* GaN (gallium mononitride), Cd<sub>Ga</sub>-Sn<sub>Ga</sub> complex, lowest-energy structure taken separately for each charge: HSE06 (remark: not checked against measurements) lowest eigenvalue of the elastic dipole tensor in charge state +1, with the Fermi level at the VBM (positive for lattice expansion) 13.5 eV, intermediate principal value of the elastic dipole tensor (positive = expansive) for charge state +1, Fermi level at the VBM 21.7 eV, largest principal value of the elastic dipole tensor in charge state +1 with the Fermi level at the VBM (positive for lattice expansion) 22.4 eV
* a-SiO<sub>2</sub> with F (reconstructed), one impact of a neutral 15 eV Ar atom, normal incidence, impact line 0.56 Å from a F atom 1.4 Å below the top and 0.92 Å from a Si atom 2.3 Å below the top, slab at 0 K: RPBE on r2SCAN geometries (remark: not checked against measurements; one trajectory, not a mean; a learned potential made the glass) total-energy difference, final state (relaxed slab, departed species at rest) minus initial state (undisturbed slab, free projectile) 0.88 eV